First-principles data

Formula & Symmetry & Method & Remark & Highest phonon wavenumber at q = 0 (without LO–TO splitting) [cm⁻¹] \\
\hline
AuSnSb & #61 & PET-OMAD-S (machine-learned potential) & without LO-TO splitting & 170 \\
Zr4CoAg & #123 & PBEsol & without LO-TO splitting & 220 \\
CsCaSbCl6 & P312 & PBEsol & without LO-TO splitting & 257 \\
Ag8Sn3 & #12 & PBEsol & without LO-TO splitting & 146 \\